NiCuIn (space group I4mm) by MACE-MPA-0 (machine-learned potential) -> B0 117 GPa
TiSiC2 (space group P3m1), +1% uniaxial strain along [1-100] by PBEsol -> B0 175 GPa
cubic AlP by PBEsol -> B0 87 GPa [measured: bulk modulus = 95 GPa]
W3Ta (space group P4_2/mmc) by r2SCAN -> B0 285 GPa
YAu (space group Pm-3m), fixed YCu cell by r2SCAN -> B0 147 GPa
Nb3MoN4 (space group P-6m2) by PET-OMat-S (machine-learned potential) -> B0 320 GPa
RuCuAl2 (space group P4/mmm) by PET-OMat-S (machine-learned potential) -> B0 154 GPa
cubic ZnSe, at 2 GPa by PBE -> B0 65 GPa [measured: ZnSe (F-43m) at ambient pressure: bulk modulus = 62.5 GPa]
Ti3AlB (space group Pm-3m) by PET-OMAD-S (machine-learned potential) -> B0 130 GPa
Na2Te (space group Fm-3m), under uniaxial strain of +0.8% in the [110] direction by PBEsol -> B0 20 GPa
RuRhAl2 (space group P4/mmm), 1 + 1 superlattice by PET-OMAD-S (machine-learned potential) -> B0 197 GPa
2H graphite (C), biaxial ε∥ = +1%, (0001) plane by rev-vdW-DF2 -> B0 146 GPa [measured: unstrained C (graphite, P63/mmc): bulk modulus = 33.8 GPa (298 K, X-ray compression)]
CsCl-type HfRu by SevenNet-0 (machine-learned potential) -> B0 202 GPa
ScMgGe (space group P63/mmc) by PBEsol -> B0 75 GPa
CsCl-type RuSi (space group Pm-3m) by PET-OMAD-S (machine-learned potential) -> B0 250 GPa
SnSiO4 (space group Cmmm) by PBEsol -> B0 241 GPa
InAl2P2N (space group P3m1) by PET-OMAD-S (machine-learned potential) -> B0 93 GPa
cubic CaF2, at 8 GPa by PBEsol -> B0 122 GPa [measured: CaF2 (fluorite, Fm-3m) at ambient pressure: bulk modulus = 86.3 GPa (298 K, adiabatic, from single-crystal constants)]
InGa2P3 (space group I-4m2) by PBEsol -> B0 78 GPa
PtCuAl2 (space group P2/m) by EAM (force field) (remark: doubtful: it relaxed to a cell whose proportions differ from the given one's by over 8%) -> B0 144 GPa
LaZn (space group Pm-3m) by PBEsol -> B0 53 GPa
CsCl-type CaCd by PBEsol -> B0 36 GPa
LiYS2 (space group R-3m) by PET-OMAD-S (machine-learned potential) -> B0 51 GPa
CsSnAs (space group P6_3mc) by PBEsol -> B0 27 GPa
w-BN by PBEsol -> B0 387 GPa [measured: bulk modulus = 400 GPa (wurtzite, 300 K)]
Ti3W3Al2 (space group R32) by r2SCAN -> B0 181 GPa
HfPtSi (space group F-43m), biaxial ε∥ = +1.5%, (111) plane by PBEsol -> B0 161 GPa
face-centered cubic Au by PBE -> B0 142 GPa [measured: bulk modulus = 167 GPa (fcc, 298 K)]
Cd2SeS (space group Cm) by PET-OMAD-S (machine-learned potential) -> B0 55 GPa
AlGaN2 (space group R-3m) by PBEsol -> B0 248 GPa
wurtzite SiGe (space group P63mc), +2.4% biaxial strain in the (0001) plane by PBEsol -> B0 67 GPa
Hg4Te3S (space group P-43m) by PBEsol -> B0 45 GPa